DFT results

LDA run on polar orthorhombic (Pca21) HfO2 with Sr on 3.12% of the cation sites and compensating vacancies on 1.56% of the O sites, (001) film at -3% biaxial strain, one quasi-random Hf31SrO63 cell, single domain, axis 1 the long one and 3 along the polarization as counted from fluorite (remark: not checked against measurements; functionals disagree widely) finished: clamped-film piezoelectric coefficient d33,f along the film normal = -1.80 pm/V
LDA run on Hf0.5Zr0.5O2 in the polar orthorhombic Pca2_1 phase, (101) thin film under 0% epitaxial strain, equal biaxial, one Hf16Zr16O64 SQS supercell, single-domain, Cartesian 1 along the longest lattice vector of the polar cell, 3 along +P with fluorite as the zero of polarization (remark: not checked against measurements) finished: clamped-film piezoelectric coefficient d33,f along the film normal = -3.18 pm/V
r²SCAN run on polar orthorhombic (Pca21) ZrO2 with Gd on 6.25% of the cation sites and compensating vacancies on 1.56% of the O sites, (111) film at +2% biaxial strain, one quasi-random Zr30Gd2O63 cell, single domain, axis 1 the long one and 3 along the polarization as counted from fluorite (remark: not checked against measurements; functionals disagree widely) finished: clamped-film piezoelectric coefficient d33,f along the film normal = 2.60 pm/V
r²SCAN run on HfO2 in the polar orthorhombic Pca2_1 phase, (011)-oriented film, ε = 0% (biaxial), monodomain, x1 along the long cell axis, x3 along P referenced to fluorite (remark: not checked against measurements) finished: clamped-film piezoelectric coefficient d33,f along the film normal = -1.37 pm/V
r²SCAN+rVV10 run on polar Pca2₁ ZrO2 containing Ca on 3.12% of cation sites together with compensating O-site vacancies on 1.56% of O sites, (001) thin film under -1% epitaxial strain, equal biaxial, one Zr31CaO63 SQS supercell, single-domain, Cartesian 1 along the longest lattice vector of the polar cell, 3 along +P with fluorite as the zero of polarization (remark: not checked against measurements) finished: clamped-film piezoelectric coefficient d33,f along the film normal = -3.09 pm/V
r²SCAN run on P6_3mc AlN, ε_biax = +3%, (0001) film, single ferroelectric domain (remark: not checked against measurements) finished: clamped-film piezoelectric coefficient d33,f along the film normal = 7.08 pm/V
GGA-PBEsol run on polar orthorhombic (Pca21) HfO2 with Be on 3.12% of the cation sites and compensating vacancies on 1.56% of the O sites, (111) film at 0% biaxial strain, one quasi-random Hf31BeO63 cell, single domain, axis 1 the long one and 3 along the polarization as counted from fluorite (remark: not checked against measurements) finished: clamped-film piezoelectric coefficient d33,f along the film normal = -1.56 pm/V
GGA-PBEsol run on polar Pca2₁ HfO2 containing Sc on 6.25% of cation sites together with compensating O-site vacancies on 1.56% of O sites, (111) thin film under -2% epitaxial strain, equal biaxial, one Hf30Sc2O63 SQS supercell, single-domain, Cartesian 1 along the longest lattice vector of the polar cell, 3 along +P with fluorite as the zero of polarization (remark: not checked against measurements) finished: clamped-film piezoelectric coefficient d33,f along the film normal = -2.28 pm/V
r²SCAN run on wurtzite AlN with Mg on 8.33% of the cation sites and Zr on 8.33% of the cation sites, (0001) film at 0% biaxial strain, one quasi-random Al40Mg4Zr4N48 cell, single domain (remark: the same calculation in r2SCAN+rVV10 missed its lab check) finished: clamped-film piezoelectric coefficient d33,f along the film normal = 6.11 pm/V
r²SCAN run on polar Pca2₁ ZrO2 containing Be on 3.12% of cation sites together with compensating O-site vacancies on 1.56% of O sites, (111) thin film under -2% epitaxial strain, equal biaxial, one Zr31BeO63 SQS supercell, single-domain, Cartesian 1 along the longest lattice vector of the polar cell, 3 along +P with fluorite as the zero of polarization (remark: not checked against measurements) finished: clamped-film piezoelectric coefficient d33,f along the film normal = -3.71 pm/V
r²SCAN run on Zn and Si co-doped wurtzite AlN (8.33% and 8.33% of cation sites, respectively), (0001) growth plane, -1% biaxial strain, one quasi-random Al40Zn4Si4N48 simulation cell, free of domain walls (remark: the same calculation in r2SCAN+rVV10 missed its lab check) finished: clamped-film piezoelectric coefficient d33,f along the film normal = 2.89 pm/V
LDA run on wurtzite GaN with Lu on 16.7% of the cation sites, (0001) film at -2% biaxial strain, one quasi-random Ga40Lu8N48 cell, single domain (remark: the same calculation in r2SCAN+rVV10 missed its lab check) finished: clamped-film piezoelectric coefficient d33,f along the film normal = 2.39 pm/V
r²SCAN+rVV10 run on wurtzite Al0.75Sc0.25N with Y on 16.7% of the cation sites, (0001) film at +3% biaxial strain, one quasi-random Al28Sc12Y8N48 cell, single domain (remark: this method missed its lab check) finished: clamped-film piezoelectric coefficient d33,f along the film normal = 22.26 pm/V
LDA run on wurtzite Al0.75Sc0.25N with Hf on 6.25% of the cation sites and compensating vacancies on 2.08% of the cation sites, (0001) film at 0% biaxial strain, one quasi-random Al32Sc12Hf3N48 cell, single domain (remark: the same calculation in r2SCAN+rVV10 missed its lab check) finished: clamped-film piezoelectric coefficient d33,f along the film normal = 15.19 pm/V
r²SCAN+rVV10 run on polar orthorhombic (Pca21) ZrO2 with Ti on 12.5% of the cation sites, (001) thin film under -2% epitaxial strain, equal biaxial, one Zr28Ti4O64 SQS supercell, single-domain, Cartesian 1 along the longest lattice vector of the polar cell, 3 along +P with fluorite as the zero of polarization (remark: not checked against measurements) finished: clamped-film piezoelectric coefficient d33,f along the film normal = -2.98 pm/V
GGA-PBEsol run on Y-doped wurtzite GaN with Y on 33.3% of cation sites, (0001) growth plane, -1% biaxial strain, one quasi-random Ga32Y16N48 simulation cell, free of domain walls (remark: the same calculation in r2SCAN+rVV10 missed its lab check) finished: clamped-film piezoelectric coefficient d33,f along the film normal = 7.61 pm/V
r²SCAN+rVV10 run on polar orthorhombic (Pca21) Hf0.5Zr0.5O2 with Sr on 3.12% of the cation sites and compensating vacancies on 1.56% of the O sites, (111) film at 0% biaxial strain, one quasi-random Zr16Hf15SrO63 cell, single domain, axis 1 the long one and 3 along the polarization as counted from fluorite (remark: not checked against measurements) finished: clamped-film piezoelectric coefficient d33,f along the film normal = -2.61 pm/V
GGA-PBEsol run on polar Pca2₁ HfO2 containing Gd on 12.5% of cation sites together with compensating O-site vacancies on 3.12% of O sites, (111) thin film under +2% epitaxial strain, equal biaxial, one Hf28Gd4O62 SQS supercell, single-domain, Cartesian 1 along the longest lattice vector of the polar cell, 3 along +P with fluorite as the zero of polarization (remark: not checked against measurements; functionals disagree widely) finished: clamped-film piezoelectric coefficient d33,f along the film normal = 9.38 pm/V
r²SCAN run on Y-doped wurtzite AlN with Y on 8.33% of cation sites, (0001) growth plane, 0% biaxial strain, one quasi-random Al44Y4N48 simulation cell, free of domain walls (remark: the same calculation in r2SCAN+rVV10 missed its lab check) finished: clamped-film piezoelectric coefficient d33,f along the film normal = 5.06 pm/V
r²SCAN+rVV10 run on wurtzite ZnO with Mg on 66.7% of the cation sites, (0001) film at 0% biaxial strain, one quasi-random Mg32Zn16O48 cell, single domain (remark: this method missed its lab check) finished: clamped-film piezoelectric coefficient d33,f along the film normal = 10.09 pm/V
GGA-PBEsol run on polar Pca2₁ Hf0.5Zr0.5O2 containing Cr on 18.8% of cation sites together with compensating O-site vacancies on 4.69% of O sites, cell and ions relaxed to zero stress, single Hf13Zr13Cr6O61 SQS cell, single-domain state, 1 along the long axis, 3 along P measured from the fluorite phase (remark: not checked against measurements) finished: thin-film piezoelectric coefficient d33,f along c, substrate-clamped = -6.33 pm/V
GGA-PBEsol run on Sc-doped wurtzite GaN with Sc on 16.7% of cation sites, (0001) growth plane, +3% biaxial strain, one quasi-random Ga40Sc8N48 simulation cell, free of domain walls (remark: the same calculation in r2SCAN+rVV10 missed its lab check) finished: clamped-film piezoelectric coefficient d33,f along the film normal = 8.04 pm/V
GGA-PBEsol run on wurtzite BeO with Zn on 41.7% of the cation sites, stress-free, one quasi-random Be28Zn20O48 cell, single domain (remark: not checked against measurements) finished: thin-film piezoelectric coefficient d33,f along c, substrate-clamped = 2.57 pm/V
LDA run on In-doped wurtzite AlN with In on 33.3% of cation sites, (0001) growth plane, +1% biaxial strain, one quasi-random Al32In16N48 simulation cell, free of domain walls (remark: the same calculation in r2SCAN+rVV10 missed its lab check) finished: clamped-film piezoelectric coefficient d33,f along the film normal = 4.94 pm/V
r²SCAN run on AlN (wurtzite), Si content 6.25% of cation sites, compensating cation vacancies 2.08% of cation sites, (0001) growth plane, -2% biaxial strain, one quasi-random Al44Si3N48 simulation cell, free of domain walls (remark: the same calculation in r2SCAN+rVV10 missed its lab check) finished: clamped-film piezoelectric coefficient d33,f along the film normal = 2.64 pm/V
r²SCAN run on B-doped wurtzite AlN with B on 8.33% of cation sites, (0001) growth plane, +3% biaxial strain, one quasi-random Al44B4N48 simulation cell, free of domain walls (remark: the same calculation in r2SCAN+rVV10 missed its lab check) finished: clamped-film piezoelectric coefficient d33,f along the film normal = 6.78 pm/V
GGA-PBEsol run on Gd-doped wurtzite GaN with Gd on 33.3% of cation sites, (0001) growth plane, -3% biaxial strain, one quasi-random Ga32Gd16N48 simulation cell, free of domain walls (remark: the same calculation in r2SCAN+rVV10 missed its lab check) finished: clamped-film piezoelectric coefficient d33,f along the film normal = 2.71 pm/V
r²SCAN+rVV10 run on Mg-doped wurtzite ZnO with Mg on 16.7% of cation sites, (0001) growth plane, -3% biaxial strain, one quasi-random Zn40Mg8O48 simulation cell, free of domain walls (remark: this method missed its lab check) finished: clamped-film piezoelectric coefficient d33,f along the film normal = 3.62 pm/V
GGA-PBEsol run on Al0.75Sc0.25N (wurtzite), Si content 6.25% of cation sites, compensating cation vacancies 2.08% of cation sites, (0001) growth plane, -3% biaxial strain, one quasi-random Al32Sc12Si3N48 simulation cell, free of domain walls (remark: the same calculation in r2SCAN+rVV10 missed its lab check) finished: clamped-film piezoelectric coefficient d33,f along the film normal = 5.09 pm/V
r²SCAN+rVV10 run on polar orthorhombic (Pca21) Hf0.5Zr0.5O2 with Lu on 6.25% of the cation sites and compensating vacancies on 1.56% of the O sites, (111) film at -2% biaxial strain, one quasi-random Hf15Zr15Lu2O63 cell, single domain, axis 1 the long one and 3 along the polarization as counted from fluorite (remark: not checked against measurements) finished: clamped-film piezoelectric coefficient d33,f along the film normal = -3.02 pm/V
GGA-PBEsol run on polar Pca2₁ ZrO2 containing Al on 6.25% of cation sites together with compensating O-site vacancies on 1.56% of O sites, (001) thin film under -2% epitaxial strain, equal biaxial, one Zr30Al2O63 SQS supercell, single-domain, Cartesian 1 along the longest lattice vector of the polar cell, 3 along +P with fluorite as the zero of polarization (remark: not checked against measurements; functionals disagree widely) finished: clamped-film piezoelectric coefficient d33,f along the film normal = -1.31 pm/V
GGA-PBEsol run on polar Pca2₁ Hf0.5Zr0.5O2 containing Ca on 3.12% of cation sites together with compensating O-site vacancies on 1.56% of O sites, (001) thin film under +3% epitaxial strain, equal biaxial, one Zr16Hf15CaO63 SQS supercell, single-domain, Cartesian 1 along the longest lattice vector of the polar cell, 3 along +P with fluorite as the zero of polarization (remark: not checked against measurements) finished: clamped-film piezoelectric coefficient d33,f along the film normal = -7.95 pm/V